Compound & Symmetry & Case & Theory & Remark & Result \\
\hline
Ga$_2$NP & R3m & - & PBEsol & - & mean density of states in a window of roughly ±0.2 eV centred on E$_F$ 0.079 states/eV per atom \\
epsilon-cobalt monosilicide & - & neutral point defect $\mathrm{V_{Si}}$, 32 atoms per supercell & r2SCAN & - & displacement d$_{max}$ of the most displaced host atom 0.080 angstrom \\
MgZnO2 & R3m & - & SevenNet-0 (machine-learned potential) & - & formation energy from the elements -2.06 eV/atom \\
In$_2$Al$_3$P$_4$As & Imm2 & (100) surface plane, 4.0 Å slab & PBEsol & - & electron affinity χ 3.74 eV \\
bismuth orthoarsenate & I4$_1$/a & (001) surface plane, 11.6 Å slab & HSE06 & - & electron affinity χ 4.26 eV \\
TiSn2Se6 & P-3m1 & In substituting for Sn, 12.5% In & r2SCAN+rVV10 & doubtful: the moment doesn't fit the electron count, so bands are partly filled on this k-mesh & total magnetic moment per cell 0.785 μ_B; max. atomic spin moment m$_s$ 0.093 μ_B \\
B2 nickel monoaluminide & Pm$\bar{3}$m & (110) surface plane, 12.2 Å slab & PBEsol & - & average nearest-neighbor distance 2.448 angstrom; slab thickness between the outermost nuclei 10.29 angstrom; closest atom–atom distance 2.390 angstrom \\
Co$_2$SbAsS$_2$ & P2$_1$ & - & PBE & doubtful & average electron effective mass 3.37 mₑ \\